Calculated properties

[DFT-PBEsol] Al2B2GaN5 in R3m, under biaxial strain of -2.25% in the (0001) plane, other dimensions fixed: strain energy per atom = 16.81 meV per atom, mean in-plane stress (negative in compression) = -13.96 GPa
[MACE-MPA-0 (machine-learned potential)] LiLa2NbO6 in P21/c, +0.5% biaxial strain in the (001) plane: strain energy per atom = 0.298 meV per atom, mean in-plane stress (negative in compression) = 0.715 GPa
[PET-OMat-S (machine-learned potential)] Co2Ge2Zr in I4/mmm, ε_biax = -1.6% in the (110) plane: strain energy per atom = 7.413 meV per atom, mean in-plane stress (negative in compression) = -5.081 GPa
[r2SCAN+rVV10] O4Sn3 in P2_1/c, under biaxial strain of +3.6% in the (100) plane, other dimensions fixed: strain energy per atom = 21.78 meV per atom, mean in-plane stress (negative in compression) = 5.473 GPa
[r2SCAN+D3(BJ)] Ga4HgP4Se in R3m, under biaxial strain of +1.5% in the (0001) plane, other dimensions fixed: strain energy per atom = 5.625 meV per atom, mean in-plane stress (negative in compression) = 2.711 GPa
[DFT-r2SCAN] MgCd2Hg2Te5 in R3m, -1% biaxial strain in the (0001) plane: strain energy per atom = 1.577 meV per atom, mean in-plane stress (negative in compression) = -0.731 GPa
[DFT-r2SCAN] GaAl2P2As in P3m1, +1% uniaxial strain along [11-20]: strain energy per atom = 0.847 meV per atom, σ (uniaxial, tension positive) = 1.305 GPa
[PET-OMat-S (machine-learned potential)] SnTi3 in Pm-3m, under biaxial strain of +1.6% in the (001) plane, other dimensions fixed: strain energy per atom = 4.290 meV per atom, mean in-plane stress (negative in compression) = 2.753 GPa
[PET-MAD-S 1.6 (machine-learned potential)] BaAsF in Cmcm, +2% biaxial strain in the (001) plane, other dimensions held: strain energy per atom = 6.263 meV per atom, mean in-plane stress (negative in compression) = 1.962 GPa
[DFT-PBEsol] ordered CaSn0.5Ge0.5Se2 in P2/m, under biaxial strain of -2.25% in the (001) plane, other dimensions fixed: strain energy per atom = 10.07 meV per atom, mean in-plane stress (negative in compression) = -2.991 GPa
[r2SCAN+D3(BJ)] GeMgO8P2 in C2/m, +1% [001] uniaxial strain: strain energy per atom = 0.397 meV per atom, σ (uniaxial, tension positive) = 1.218 GPa
[r2SCAN+D3(BJ)] AgF2K in P6_3/mmc, ε_biax = +1.5% in the (11-20) plane: strain energy per atom = 1.270 meV per atom, mean in-plane stress (negative in compression) = 0.859 GPa
[DFT-PBEsol] CaINSr in P-3m1, ε_biax = -1% in the (0001) plane: strain energy per atom = 1.859 meV per atom, mean in-plane stress (negative in compression) = -1.263 GPa
[AM05] BiCdPSi in I2_12_12_1, -1.2% [010] uniaxial strain: strain energy per atom = 0.585 meV per atom, σ (uniaxial, tension positive) = -0.568 GPa
[r2SCAN+SOC] ordered NiSn1.25Ge0.75 in P-43m, +2.4% [001] uniaxial strain: strain energy per atom = 4.081 meV per atom, σ (uniaxial, tension positive) = 3.017 GPa
[Stillinger-Weber (force field)] zinc-blende CdS in F-43m, +2.25% [001]/[110] shear strain: strain energy per atom = 1.827 meV per atom, shear stress component = 1.048 GPa